First-principles data

formula & space group & method & occupied Ni d-band center [eV] \\
\hline
NiB2 & P6/mmm & DFT-r2SCAN & -2.75 \\
WNiP & P-62m, no. 189 & DFT-r2SCAN & -3.12 \\
Ni16O31F & P3m1 & DFT-r2SCAN & -3.76 \\
W3Ni3BP2 & P-62m & DFT-r2SCAN & -2.91 \\